Computed values

A surface Ru atom (bonded to H, 6 Al and 4 Ru, and to S of the adsorbate; 0.2 Å above the adsorbate-free surface's top heavy atom) beside reacted BuSH (split into C4H9S (on Ru) and H (on Ru)) on pristine RuAl(110) (coverage 1.00 per nm²) was studied in RPBE ΔSCF on r2SCAN+rVV10 geometries (remark: its lab check passed, but had no case like this; other products may be lower), where its Ru 3d5/2 chemical shift referenced to the substrate's own Ru 3d5/2 line equals 0.40 eV.